DD-PBE0 on HSE06 geometries predicts that the As_Si-F_O complex in alpha-quartz SiO2 in P3_221 (charge +1, spin 1/2, about C1 symmetry, nucleus: Si with 4 O at 1.59 to 1.67 Å, 3.02 Å from the atom with the most spin) (remark: this charge is never the stable one; the isotropic part lacks core polarization) has a ²⁹Si isotropic hf coupling (Axx + Ayy + Azz)/3 of 5.95 MHz and an anisotropic HF interaction constant b for ²⁹Si (defined by A∥ = a + 2b) of 0.29 MHz.

HSE06 predicts that the Sn_Si-C_i complex in c-Si (charge +1, spin 1/2, about Cs symmetry, nucleus: Si with 1 C at 1.83 Å, 3 Si at 2.33 to 2.65 Å and 1 Sn at 2.70 Å, 1.83 Å from the atom with the most spin) (remark: sensitive to the k-mesh; rough, as it's sensitive to the k-mesh; the isotropic part lacks core polarization) has a ²⁹Si isotropic hf coupling (Axx + Ayy + Azz)/3 of 39.1 MHz and an anisotropic HF interaction constant b for ²⁹Si (defined by A∥ = a + 2b) of -0.89 MHz.

r2SCAN on HSE06 geometries gives a C_i center in beta-Si3N4 in P6_3/m (charge +1, spin 1/2, about C1 symmetry, nucleus: Si with 4 N at 1.70 to 1.74 Å, 2.42 Å from the atom with the most spin) (remark: the isotropic part lacks core polarization) a ²⁹Si isotropic hf coupling (Axx + Ayy + Azz)/3 of -65.5 MHz and an anisotropic HF interaction constant b for ²⁹Si (defined by A∥ = a + 2b) of -3.62 MHz.

DD-PBE0 on HSE06 geometries gives the Cl_C-V_Si complex in 4H-SiC (4H polytype, charge +1, spin 1, on the hexagonal site of Si and the quasi-cubic site of C, about Cs symmetry, nucleus: Si with 4 C at 1.83 to 1.91 Å, 1.83 Å from the atom with the most spin, mean of 4 alike) (remark: the isotropic part lacks core polarization) a ²⁹Si isotropic hf coupling (Axx + Ayy + Azz)/3 of 10.5 MHz and an anisotropic HF interaction constant b for ²⁹Si (defined by A∥ = a + 2b) of -0.50 MHz.

HSE06 predicts that the C_Si-H_i complex in zinc-blende SiGe (an ordered alloy, charge 0, spin 1/2, about C3v symmetry, nucleus: Si with 4 Ge at 2.35 to 2.40 Å, 2.35 Å from the atom with the most spin, mean of 3 alike) (remark: the isotropic part lacks core polarization) has a ²⁹Si isotropic hf coupling (Axx + Ayy + Azz)/3 of 14.6 MHz and an anisotropic HF interaction constant b for ²⁹Si (defined by A∥ = a + 2b) of 0.75 MHz.